Computed values

GGA-PBEsol gives Mg2ZnCd5O8 (Cm, no. 8) a calculated bandgap of 0.43 eV.